{"compound": "VRu3", "space_group": "P6_3/mmc, #194", "system": "applied [0001]–[11-20] shear of +1.8%", "method": "DFT-LDA", "density of states within about 0.2 eV of the Fermi level [states/eV per atom]": 1.358}
{"compound": "TaV2", "space_group": "Cmmm", "system": "+0.8% uniaxial strain along [100]", "method": "DFT (PBEsol)", "density of states within about 0.2 eV of the Fermi level [states/eV per atom]": 1.600, "energy relative to the unstrained cell [meV/atom]": 0.476, "uniaxial stress, positive in tension [GPa]": 1.008}
{"compound": "CdZn2STe2", "space_group": "C222", "system": "-1% biaxial strain in the (001) plane", "method": "DFT-LDA", "density of states within about 0.2 eV of the Fermi level [states/eV per atom]": 0.019, "energy relative to the unstrained cell [meV/atom]": 1.265, "mean in-plane stress, positive in tension [GPa]": -0.884}
{"compound": "TiAg2Al5", "space_group": "I4/mmm, #139", "system": "constrained to the TiCo2Al5 lattice", "method": "vdW-DF-cx", "density of states within about 0.2 eV of the Fermi level [states/eV per atom]": 0.383}
{"compound": "ZrNi8", "space_group": "I4/mmm", "system": "on the lattice of ZrIr8", "method": "DFT (PBEsol)", "density of states within about 0.2 eV of the Fermi level [states/eV per atom]": 1.666, "spin polarisation near the Fermi level [%]": -68.09, "largest spin moment on one atom [μB]": 0.465}
{"compound": "Ag5Li3", "space_group": "P4/mmm", "system": "at 3 GPa", "method": "r2SCAN meta-GGA", "density of states within about 0.2 eV of the Fermi level [states/eV per atom]": 0.321}
{"compound": "Fe5Si", "space_group": "P-62m, #189", "system": "ε_biax = -0.5% in the (0001) plane", "method": "OFR2", "density of states within about 0.2 eV of the Fermi level [states/eV per atom]": 1.066, "spin polarisation near the Fermi level [%]": 35.73, "largest spin moment on one atom [μB]": 1.191, "energy relative to the unstrained cell [meV/atom]": 0.998, "mean in-plane stress, positive in tension [GPa]": -2.992}
{"compound": "TiTaNiGa5", "space_group": "P4/mmm, #123", "system": "constrained to the TiTaNiAl5 lattice", "method": "HSE12", "density of states within about 0.2 eV of the Fermi level [states/eV per atom]": 0.276, "spin polarisation near the Fermi level [%]": -15.32, "largest spin moment on one atom [μB]": 1.254}
{"compound": "Mn6CoAl", "space_group": "P4/mmm", "method": "DFT (PBEsol)", "remark": "doubtful", "density of states within about 0.2 eV of the Fermi level [states/eV per atom]": 1.140, "spin polarisation near the Fermi level [%]": 28.27, "largest spin moment on one atom [μB]": 1.936, "magnetocrystalline anisotropy (positive for an easy axis) [meV/atom]": 0.009, "magnetocrystalline anisotropy per volume (positive for an easy axis) [MJ/m³]": 0.137, "orbital moment of the most magnetic element [μB]": 0.010}
{"compound": "SrMg2InGe", "space_group": "I4mm", "method": "LAK", "density of states within about 0.2 eV of the Fermi level [states/eV per atom]": 0.235}
{"compound": "Ba2FePbO6", "space_group": "Fm-3m, #225", "system": "under an applied pressure of 3 GPa", "method": "PBEsol+U", "remark": "not the ground state", "density of states within about 0.2 eV of the Fermi level [states/eV per atom]": 0.139, "spin polarisation near the Fermi level [%]": 94.82, "largest spin moment on one atom [μB]": 3.692}
{"compound": "Ir3Pt2Al5", "space_group": "P4/mmm, #123", "system": "ε_biax = +1% in the (001) plane", "method": "HSE06 hybrid DFT", "density of states within about 0.2 eV of the Fermi level [states/eV per atom]": 0.179}
{"compound": "B2 TiRu", "space_group": "Pm-3m, #221", "system": "applied [110]–[001] shear of +6.75%", "method": "vdW-DF3-opt2", "density of states within about 0.2 eV of the Fermi level [states/eV per atom]": 0.265, "mean Fermi velocity [10⁵ m/s]": 7.117, "energy relative to the unstrained cell [meV/atom]": 17.88, "shear stress [GPa]": 6.014}
{"compound": "LaZnPTe", "space_group": "R-3m, #166", "method": "vdW-DF-C09", "density of states within about 0.2 eV of the Fermi level [states/eV per atom]": 0.112}
{"compound": "Co4CuAl5", "space_group": "R-3m, #166", "system": "ε_biax = +3% in the (0001) plane, all other strains zero", "method": "DFT (PBEsol)", "density of states within about 0.2 eV of the Fermi level [states/eV per atom]": 0.601, "energy relative to the unstrained cell [meV/atom]": 26.98, "mean in-plane stress, positive in tension [GPa]": 11.58}
{"compound": "HfNb2P", "space_group": "Cmcm, #63", "method": "HLE17", "density of states within about 0.2 eV of the Fermi level [states/eV per atom]": 0.503}
{"compound": "Ca2IrRhZn4", "space_group": "Amm2", "method": "HSE06 hybrid DFT", "density of states within about 0.2 eV of the Fermi level [states/eV per atom]": 0.328}
{"compound": "LaPdGeN", "space_group": "P4/nmm", "method": "DFT (PBEsol)", "density of states within about 0.2 eV of the Fermi level [states/eV per atom]": 0.380}
{"compound": "PtNi2", "space_group": "P-3m1", "system": "on the lattice of CoNi2", "method": "LDA (VWN)", "density of states within about 0.2 eV of the Fermi level [states/eV per atom]": 1.465, "mean Fermi velocity [10⁵ m/s]": 3.141, "spin polarisation near the Fermi level [%]": -60.12, "largest spin moment on one atom [μB]": 0.615}
{"compound": "InCu2Sb", "space_group": "P2_1/m, #11", "method": "HSE06 hybrid DFT", "density of states within about 0.2 eV of the Fermi level [states/eV per atom]": 0.265}
{"compound": "Y3RhAgPdGa3", "space_group": "P-6, #174", "system": "+0.75% [11-20] uniaxial strain", "method": "r2SCAN meta-GGA", "density of states within about 0.2 eV of the Fermi level [states/eV per atom]": 0.755, "energy relative to the unstrained cell [meV/atom]": 0.262, "uniaxial stress, positive in tension [GPa]": 0.473}
{"compound": "Ta2NbAl5", "space_group": "I4/mmm, #139", "method": "r2SCAN meta-GGA", "density of states within about 0.2 eV of the Fermi level [states/eV per atom]": 0.341, "shear modulus (Hill average) [GPa]": 76.25, "Young's modulus (Hill average) [GPa]": 195.4, "elastic constant C11 [GPa]": 202.2, "elastic constant C12 [GPa]": 153.2, "elastic constant C13 [GPa]": 107.4}
{"compound": "Pd5CuCd4", "space_group": "P4/mmm, #123", "system": "+4.5% [110] uniaxial strain", "method": "r2SCAN meta-GGA", "density of states within about 0.2 eV of the Fermi level [states/eV per atom]": 0.323, "energy relative to the unstrained cell [meV/atom]": 10.93, "uniaxial stress, positive in tension [GPa]": 3.470}
{"compound": "ZrHg2Sb", "space_group": "I-4m2, #119", "method": "HSE06 hybrid DFT", "density of states within about 0.2 eV of the Fermi level [states/eV per atom]": 0.389, "mean Fermi velocity [10⁵ m/s]": 5.699}
{"compound": "WAs", "space_group": "I4_1md, #109", "system": "constrained to the TaAs lattice", "method": "LDA (VWN)", "density of states within about 0.2 eV of the Fermi level [states/eV per atom]": 0.722, "mean Fermi velocity [10⁵ m/s]": 3.644}
{"compound": "gamma-titanium aluminide", "space_group": "P4/mmm, #123", "system": "applied [110]–[001] shear of +1.5%", "method": "HSE03", "density of states within about 0.2 eV of the Fermi level [states/eV per atom]": 0.610, "mean Fermi velocity [10⁵ m/s]": 5.002, "energy relative to the unstrained cell [meV/atom]": 1.432, "shear stress [GPa]": 1.894}
{"compound": "L12 TiPd3", "system": "ε_biax = -3% in the (111) plane", "method": "AM05", "density of states within about 0.2 eV of the Fermi level [states/eV per atom]": 0.546, "mean Fermi velocity [10⁵ m/s]": 2.168}
{"compound": "Hf2Ni4ZnGa", "space_group": "P-3m1", "system": "+0.8% uniaxial strain along [1-100]", "method": "DFT (PBEsol)", "density of states within about 0.2 eV of the Fermi level [states/eV per atom]": 0.639, "energy relative to the unstrained cell [meV/atom]": 0.398, "uniaxial stress, positive in tension [GPa]": 1.333}
{"compound": "Zn2VSe4", "space_group": "I-4, #82", "method": "r2SCAN meta-GGA", "density of states within about 0.2 eV of the Fermi level [states/eV per atom]": 0.323, "spin polarisation near the Fermi level [%]": 100, "largest spin moment on one atom [μB]": 1.249}
{"compound": "ordered Ta0.8Nb0.2Mo", "space_group": "P4/mmm, #123", "system": "applied [100]–[001] shear of +1.5%", "method": "DFT (PBEsol)", "density of states within about 0.2 eV of the Fermi level [states/eV per atom]": 0.637, "energy relative to the unstrained cell [meV/atom]": 0.692, "shear stress [GPa]": 0.983}
{"compound": "ZrTaSe2Te2", "space_group": "P-3m1, #164", "system": "under an applied pressure of 1 GPa", "method": "r²SCAN+D3(BJ)", "density of states within about 0.2 eV of the Fermi level [states/eV per atom]": 0.456}
{"compound": "TiMo2SiN2", "space_group": "P4mm, #99", "method": "HSE06 hybrid DFT", "density of states within about 0.2 eV of the Fermi level [states/eV per atom]": 0.521}